formula	symmetry	case	functional	electron affinity [eV]
(100)-oriented Ba2Gd(BO3)2Cl surface	P21/m, #11	top layer O, then Ba, from the bulk band edges	HSE06 hybrid DFT	0.88